When BiCsSeTe (R3m) is calculated with DFT-r2SCAN, the CBM effective mass is 0.18 m_e.
When Pt3W (P63/mmc) is calculated with DFT (LDA), the N(E) within ~0.2 eV of EF is 0.583 states/eV per atom.
We ran r2SCAN+rVV10 on Cs2NaLiMn2Te4 (C222) (remark: not the ground state; doubtful) and found that its CBM effective mass is 1.13 m_e.
We ran B3LYP on WO3 (P-421m) (-0.75% biaxial strain in the (001) plane) (remark: without LO-TO splitting) and found that its highest Γ-point phonon frequency is 1066 cm⁻¹.
When ordered In0.25Ga0.25Al0.5N (R3m) (-3.6% biaxial strain in the (0001) plane) is calculated with PET-OMAD-S (machine-learned potential), the E_strained − E_unstrained is 38.79 meV atom⁻¹ and the half-trace of the in-plane stress tensor (compression negative) is -15.50 GPa.
When Bi2BrO4Tm (P4/mmm) (-0.75% biaxial strain in the (001) plane) is calculated with PBEsol+U, the E_strained − E_unstrained is 1.242 meV atom⁻¹ and the half-trace of the in-plane stress tensor (compression negative) is -1.763 GPa.
We ran Tersoff (force field) on GeSi5 (Imm2) (at 2 GPa) and found that its volume is 20 Å³/atom.
When Ag2CdCl6Sr (R3) is calculated with DFT-r2SCAN, the heat of formation is -1.5 eV per atom.
When AlIrRuTi (F-43m) is calculated with DFT-HSE06, the calculated smallest valence-to-conduction band gap at the same k-point is 1.027 eV.
We ran DFT-HSE06 on ordered Cd0.25Hg0.25Zn0.5S (I-4) (remark: without LO-TO splitting) and found that its highest Γ-point phonon frequency is 312 cm⁻¹.
We ran DFT-PBEsol on AcHLiSb (P3m1) and found that its calculated energy gap is 1.2 eV.
We ran PET-OMat-S (machine-learned potential) on LiSiSr (P63/mmc) and found that its arithmetic mean of the Voigt and Reuss shear moduli is 19.83 GPa, its VRH Young's modulus is 48.82 GPa, its elastic stiffness coefficient c11 is 64.19 GPa, its elastic stiffness coefficient c12 is 14.55 GPa, its elastic stiffness coefficient c13 is 20.80 GPa and its elastic stiffness coefficient c33 is 37.41 GPa.